Calculated properties

formula	symmetry	case	theory	remark	result
ZrTa2C3	Immm, #71	(010) slab, outermost layer ZrTa2C3, subsurface ZrTa2C3	DFT-r2SCAN	-	surface energy 1.70 J/m2
BaGe2P2	P42mc, #105	selenium substituting for phosphorus (SeP)	DD-RSH-CAM	-	transition level above valence band (+1/0) 1.21 eV; transition level below conduction band (+1/0) 0.01 eV
Sc6WO12	R-3	O vacancy, site 18f at 0.02 0.22 0.39	r2SCAN with HSE06 band edges	further charges may be stable	emission width at 300 K (hole capture at charge +1) 0.65 eV
clinopyroxene ZnSiO3	-	zinc vacancy hopping, ion charge: 2, path: the easiest	r2SCAN on a learned potential's paths	-	migration barrier 0.74 eV
HfSnS3	Pnma	S vacancy, site 4c at 0.27 0.25 0.22	r2SCAN+rVV10 with HSE06 band edges	further charges may be stable	unpaired electrons (charge +2) 0.00; unpaired electrons (charge +1) 1; unpaired electrons (charge 0) 0.00
SrVHTeO6	P21/c, #14	(001) slab, outermost layer H, subsurface O (out of TeO), O, O, Te (out of TeO) and VO, from the bulk band edges	DFT-HSE06	-	electron affinity 3.08 eV
MgInGaF6	P312, #149	(0001) slab, outermost layer half a plane of In, subsurface 3 F	DFT-r2SCAN	-	outer atoms move out from slab middle (In) -0.43 Å
Sr2Au3Ga4Si	P-4m2, #115	(112) slab, outermost layer AuGa, subsurface Sr2AuGa2Si	DFT-r2SCAN	-	surface energy 0.76 J/m2
4H-SiC	P63mc	Mg on Si's site next to vanadium (V, which isn't a vacancy) on Si's site	DFT-HSE06	-	net spin moment (charge +1) 2 μB; net spin moment (charge 0) 1 μB; net spin moment (charge -1) 0 μB; net spin moment (charge -2) 1 μB
Ba5Ta4O15	P-3m1, #164	tantalum interstitial (Ta_i)	r2SCAN with HSE06 band edges	further charges may be stable	unpaired electrons (charge +5) 0.00; unpaired electrons (charge +3) 0.00; unpaired electrons (charge +2) 1
Y2O3	Ia-3, #206	tantalum hopping between interstitial positions, bixbyite, doubly positive, unpaired electrons: 3	DFT-r2SCAN	If the spin changes on the way, to 1 unpaired electrons, the barrier in r2SCAN could be as low as 2.12 eV; If the spin changes on the way, to 1 unpaired electrons, the barrier in HSE06 could be as low as 2.26 eV	migration barrier (in all three dimensions) 2.33 eV
CuNb3O8	P21/c, #14	iron substituting for niobium (FeNb), site 4e at 0.25 0.75 0.42	r2SCAN with HSE06 band edges	further charges may be stable	zero phonon line (hole capture at charge -3) 1.35 eV; relaxation energy (hole capture at charge -3) 0.23 eV; mean phonon energy (hole capture at charge -3) 69 meV; lower bound on the Huang Rhys factor (hole capture at charge -3) 3.4; classical barrier to nonradiative capture (hole capture at charge -3) 1.34 eV; emission peak if radiative (hole capture at charge -3) 1.12 eV